DFT results

| Compound | Space group | System | Functional | Remark | Result |
|---|---|---|---|---|---|
| amorphous In-Ga-Zn oxide (In:Ga:Zn = 1:1:2) | - | Zn atom (bonded to 4 O; 3.04 Å from the defect) at interstitial H (charge -1; as H on metal; nearest metals In at 1.8 Å, In at 2.0 Å, In at 2.9 Å, Zn at 3.0 Å and Zn at 3.0 Å) | HSE06 on r²SCAN geometries | such values missed their lab check; a learned potential made the glass; usually not the lowest form at this charge; includes a lasting rearrangement of the glass | ⁶⁷Zn quadrupolar coupling constant C_Q 29.6 MHz |
| Cl-doped Σ19(331)[1-10] symmetric tilt GB of fcc Cu | - | solute concentration at the boundary of 1 atom/1.11 nm² | r2SCAN | only its sign was checked against measurements | change in Griffith work of interfacial separation per solute atom (Rice-Wang, negative if embrittling), solute kept at the site where cleavage finds it -2.78 eV; change in work of separation per unit area (solute left in its as-cleaved position) -0.40 J m-2 |
| gaseous InCl(NH2)2 | - | name: diamidochloroindium | r²SCAN-D4//ωB97X-D3(BJ) | not checked against measurements | vertical ionization energy 8.97 eV; IP_ad 8.71 eV; E(neutral) − E(anion) with both at the neutral equilibrium geometry 0.25 eV; AEA 1.25 eV; vertical detachment energy of the anion 2.19 eV |
| α-cristobalite SiO2(101) with 2.4 OSiMe3 and 2.4 OH per nm² | - | band of the symmetric Si-C stretch of CH3 bonded to Si (mixed with the motion of the slab's own bonds; 4 modes per cell), 1.6 nm² cell | PBEsol | not checked against measurements; one of several forms of this termination; less sure, as it couples to atoms that were held | IR intensity per cell from the dynamic dipole normal to the surface 17 km/mol |
| clean TiN (100) facet | - | reaction RuO4 → RuO3* + O* at a full inhibitor layer of CF3COOH (bound by CF3COOH → C2O2F3* + ½ H2; 5.6 per nm²), less one molecule per cell,, cell footprint 1.78 nm² | r²SCAN+rVV10 | - | q_B(reacting Ti, TS) from Bader charge analysis 1.98 e; q_B(reacting Ru, TS) from Bader charge analysis 1.52 e; q_B(reacting O, TS) from Bader charge analysis -0.92 e |
| oxygen vacancy near the a-HfO2/a-SiO2 interface | - | 2.7 Å into the amorphous HfO2 from interface 1, total charge 0, reaction: the O vacancy + H2 → 2 H on its cations | HISS | one path at one site in one model; an end point may not be fully relaxed; the path dips below its end; not checked against measurements | energy change from the isolated neutral site and gaseous H2 to the final state -1.24 eV |
| atomic Ru adsorbed on Al-terminated RuAl(100) precovered with 7.4 Al per nm² | - | 1.07 nm² of surface per periodic cell | r²SCAN+rVV10//rev-vdW-DF2 | the same calculation in rev-vdW-DF2 missed its lab check on clean surfaces | formation energy with solid elemental Ru as reference 0.15 eV; adsorption energy difference from the bare surface (positive if weaker) -1.67 eV |
| AlRh | #221 | Al interstitial (Al_i) | RPBE + transition-state theory with r²SCAN vibrations | the same calculation in r2SCAN missed its lab check on diffusion in compounds; a lower path may exist | base-10 logarithm of the defect diffusivity in cm²/s at 300 °C -4.6 |
| non-crystalline Si3N4 with 4.3 surface NH2 and 4.3 surface NH per square nanometer | - | reaction [C11H19O2]* + Hf(NMe2)4 → NMe2* + [C11H19O2]Hf(NMe2)3 (Hf(NMe2)4 = tetrakis(dimethylamido)hafnium) at a full inhibitor layer of 2,2,6,6-tetramethyl-3,5-heptanedione (enol) (bound by Hthd + NH2* → C11H19O2* + NH3; 1.7 per nm²), cell footprint 1.16 nm² | HSE06-D3(BJ)//r²SCAN+rVV10 | not checked against measurements; from a constrained structure, not a true saddle; its edge-sharing tetrahedra may be unusually reactive; one patch of a glass that a learned potential made; the slab has a lower form | transition-state level, with the zero of energy at the separated reactants 6.58 eV; activation barrier from the adsorbed state 7.27 eV |
| SiN(C(CH3)(NCH(CH3)2))(CH(CH3)2) adsorbed on the (111) surface of NiSi terminated by both Ni and Si | - | - | RPBE//rev-vdW-DF2 | the same calculation in rev-vdW-DF2 missed its lab check | ΔE_f [CH4(g)/NH3(g)/SiH4(g)/H2(g) reference] 7.55 eV |
| the aqueous cleavage of the Si-O bond of SiF3-OSiH3 (a cluster model of SiO2) by H2F3⁻ | - | 3 further explicit waters, etchant at 1 mol/L, associative path | r²SCAN-D4/SMD//B3LYP-D4 | this method missed its lab check | ΔG_RC relative to isolated reactants (T = 25 °C) 14.2 kJ mol⁻¹; Gibbs free energy change at 25 °C from the separated reactants to transition state 1 (Si-F bond-forming step) 20.8 kJ mol⁻¹; free energy of intermediate 1 (adduct) at 25 °C with respect to the separated reactants -27.8 kJ mol⁻¹; relative free energy ΔG of transition state 2 (Si–F bond making accompanied by 3 H transfers) at 25 °C with the separated reactants taken as zero -1.8 kJ mol⁻¹; Gibbs free energy of the second intermediate (adduct) relative to the separated reactants at 25 °C -42.1 kJ mol⁻¹; ΔG(INT3, adduct) vs. separated reactants at 25 °C -41.8 kJ mol⁻¹ |
| trisilylamine adsorbed on Ru(0001), with a full layer of H in fcc hollows | - | undissociated, 0.99 molecules/nm² | r²SCAN+rVV10 | - | deformation energy of the surface 0.00 eV; energy cost of distorting the adsorbate from its free geometry to its adsorbed geometry 0.05 eV; adsorbate-surface interaction energy E_int at the adsorbed geometry -0.63 eV; non-local dispersion part of the adsorption energy -0.47 eV |
| gaseous HfBr2 | - | name: hafnium dibromide | PBE0-D3(BJ)//ωB97X-D3(BJ) | not checked against measurements | vertical ionization energy 7.94 eV; IP_ad 7.29 eV; E(neutral) − E(anion) with both at the neutral equilibrium geometry 1.29 eV; AEA 1.35 eV; vertical detachment energy of the anion 1.45 eV |
| Bi_Cl defect in a free-standing BiOCl monolayer | - | - | dielectric-dependent range-separated hybrid r²SCAN | such values missed their lab check | trap level E_t − E_v (2+/+) 2.38 eV; trap depth E_c − E_t (2+/+) 2.56 eV; absolute (+2/+1) transition level (vacuum level = 0) -6.43 eV; trap level E_t − E_v (+/0) 2.96 eV; trap depth E_c − E_t (+/0) 1.98 eV; absolute (+1/0) transition level (vacuum level = 0) -5.85 eV |
| Ta(CH3NCH2) on N-terminated ε-TaN(10-11) | - | - | r²SCAN+rVV10//rev-vdW-DF2 | the same calculation in rev-vdW-DF2 missed its lab check | formation energy ΔE_f with respect to solid tantalum and gaseous CH4, NH3 and H2 1.34 eV |
| (100)-oriented orthorhombic Hf0.5Zr0.5O2 on amorphous SiO2 | - | Si atom (bonded to 3 O at 1.64 to 1.73 Å and 1 Hf at 2.83 Å; 1.3 Å from the defect's centre; 0.4 Å into the amorphous SiO2 from the interface) at an O vacancy (charge -1; spin moment 1 μB; 0.3 Å into the orthorhombic Hf0.5Zr0.5O2 from the interface) in a stack | HSE06 | one small model of the interface; the alloy is an ordered stand-in | IAO-derived net atomic charge q(Si) in the ground state 0.99 e |
| HfF4(100) with one added HfF4 unit | - | reaction Hf* + pyridine(g) → Hf(py)* (py = pyridine) at the added Hf atom (originally bonded to 6 F), 1.52 nm² cell | r²SCAN+rVV10 | not checked against measurements | ΔE_rxn for the ligand-uptake step -1.83 eV |
| polar orthorhombic (Pca21) ZrO2 with Y on 12.5% of the cation sites and compensating vacancies on 3.12% of the O sites, with the dopants clustered on neighbouring sites | - | stress-free, Zr28Y4O62 cell, uniform polarization reversal with oxygen crossing the cation planes, through Pbcm | HSE06 on r²SCAN+rVV10 geometries | not checked against measurements; the polar phase is strongly distorted | polarization switching barrier 183.4 meV per formula unit |
| Sb-substituted polar orthorhombic ZrO2 with Sb on 18.8% of cation sites and 4.69% of the O sites vacant to compensate it | - | zero stress, one Zr26Sb6O61 special quasirandom structure (SQS) | r²SCAN+rVV10 | not checked against measurements | average high-frequency dielectric constant ε_∞ 5.31 |
| gaseous ZnMe(OH) | - | name: hydroxo(methyl)zinc | CCSD(T)//ωB97X-D3(BJ) | not checked against measurements; more diffuse functions might bind the anion more; the ion is at best metastable | AEA -0.17 eV; vertical detachment energy of the anion 0.16 eV |
| surface reaction cyclo[C(CHC)CHCHCHCH](a) → CHCHCHC(CH)CHC(a) on the Rh(111) facet | - | - | harmonic transition-state theory on r²SCAN+rVV10//rev-vdW-DF2 | the same calculation in rev-vdW-DF2 missed its lab check on barriers; the slab's lower magnetic state isn't used | log10 of the rate constant of the forward reaction in s⁻¹ at 200 °C 0.7; log10 of the rate constant of the forward reaction in s⁻¹ at 300 °C 2.8; log10 of the rate constant of the forward reaction in s⁻¹ at 400 °C 4.3; log10(k_−1/s⁻¹), reverse step, T = 300 °C 7.0 |
| amorphous In-Ga-Zn oxide (In:Ga:Zn = 1:3:2) | - | O atom (bonded to 1 In, 1 Ga and 2 Zn; to 1 Ga and 2 Zn without the defect; 3.69 Å from the defect) at an O vacancy holding one H (charge -1; as H on metal; the missing O was bonded to 2 Ga and 1 Zn; nearest metals Zn at 1.9 Å, Ga at 2.0 Å, Ga at 2.7 Å, Ga at 3.2 Å and In at 3.4 Å) | LAK on r²SCAN geometries | such values missed their lab check; a learned potential made the glass; metals trap two of the electrons, and in HSE06 such forms are almost never as stable as charge +1 | ¹⁷O quadrupolar coupling constant C_Q 1.98 MHz |
| anatase TiO2 with 2 Er for Ti and 1 O vacancy in 8 formula units | - | lowest arrangement found, stress-free, space group P1, the ideal anatase cell's axes a ≤ b, single domain at 0 K and fixed strain | LDA | the same calculation in r2SCAN+rVV10 missed its lab check; the anatase cell is probably only metastable; the anatase cell is partly reconstructed | average static dielectric constant 19.2; static dielectric constant along a 15.9; static κ along the b axis 21.9; static k value in the c direction 19.8 |
| the reaction CH2* → CH* + H* on Mo(111) | - | - | rev-vdW-DF2 | not checked against measurements | energy of reaction with all species adsorbed separately -0.50 eV |
| polar orthorhombic (Pca21) ZrO2 with N on 3.12% of the anion sites and F on 3.12% of the anion sites | - | mechanically free, Zr32O60N2F2 cell, monodomain, long axis as 1, polarization as 3, sign of P taken from the fluorite reference | HSE06 | not checked against measurements | elastic constant C11 356 GPa; elastic constant C22 401 GPa; elastic constant C33 402 GPa; elastic constant C23 133 GPa; elastic constant C13 102 GPa; elastic constant C12 136 GPa |
| reaction Ni(dmap)* + H* → Ni* + Hdmap* on Ni(111) | - | Hdmap: 1-dimethylamino-2-propanol, dmap: 1-dimethylamino-2-propoxide | rev-vdW-DF2 | this method puts whole depositions too far uphill | energy of reaction with all species adsorbed separately 1.15 eV |
| hydroxylated monoclinic ZrO2(-111), with 4.5 bridging OH per nm² | - | O atom (bonded to C, and to Zr of the surface) of intact adsorbed Mo(CO)6, coverage 0.75 per nm² | PBEsol ΔSCF on r²SCAN+rVV10 geometries | its lab check passed, but had no case like this | O 1s core-electron binding energy (CEBE) from the adsorbate-free substrate's vacuum level on a scale anchored to one measured line 539.05 eV; O 1s core-level shift with respect to the substrate line 4.22 eV |
| hydroxylated α-Al2O3(0001), with 15.3 bridging OH per nm² | - | band of the O-H stretch of OH bonded to two Al (the lower in wavenumber of 2 such; one mode per cell) at the reacting site before the step O-H* + O-HfCl3* → (O)2HfCl2* + HCl (earlier: HfCl4 binds at O-H and loses Cl as HCl), 1.4 nm² cell | PBEsol | not checked against measurements | IR intensity per cell from the dynamic dipole normal to the surface 9.2 km/mol |
| oxygen vacancy near the a-Al2O3/a-SiO2 interface | - | 1.2 Å from interface 1 on the amorphous Al2O3 side | TASK | one site in one model; shallow levels aren't counted; a nearby site is lower; a lower state of another sort isn't counted; includes a wider rearrangement of the stack; a lower structure may be missing | equilibrium trap charge state with E_F at E_v of a-Al2O3 2 e; stable charge state at the CBM of amorphous Al2O3 0.00 e |
| C | Fd-3m | Cd on C's site, charge +1, 3 unpaired electrons, no free-carrier scattering, 1e20 defects/cm³ | PBEsol (partly with r²SCAN force constants) + T-matrix and Boltzmann transport | the same calculation in r2SCAN missed its lab check on dopants that give free carriers; leaves out scattering by the defect's spin or reorientation; from a small supercell, whose images affect the defect strongly | avg. phonon-defect scattering rate (ΔM only, f = 4 THz) 5.7 ns⁻¹; avg. phonon-defect scattering rate (ΔM only, f = 6 THz) 98 ns⁻¹; avg. phonon-defect scattering rate (ΔM only, f = 8 THz) 870 ns⁻¹; avg. phonon-defect scattering rate (ΔM only, f = 12 THz) 100 ns⁻¹; avg. phonon-defect scattering rate (ΔM only, f = 16 THz) 60 ns⁻¹; avg. phonon-defect scattering rate (ΔM only, f = 24 THz) 80 ns⁻¹ |
| NiAs-type ScTe | - | relaxed using the r2SCAN functional | LAK + Boltzmann transport with a constant mean free path | the same calculation in r2SCAN missed its lab check; without dispersion, so weakly bound layers or chains may lie too far apart; so anisotropic that a polycrystal's value can lie far from the mean | 295 K ordinary Hall coeff. (low field, B along a, − for electrons, + for holes) -2.51 ×10⁻¹⁰ m³/C; initial slope dρ_H/dB of the ordinary Hall resistivity at 295 K for B ∥ c (negative if electron-like) 10.3 ×10⁻¹⁰ m³/C; directionally averaged low-field Hall coefficient R_0 at T = 295 K 1.77 ×10⁻¹⁰ m³/C |
| dissociation of ICl3 into ICl2 and Cl in the gas phase | - | - | CCSD(T)//ωB97X-D3(BJ) | not checked against measurements | BDE(0 K) 1.61 eV |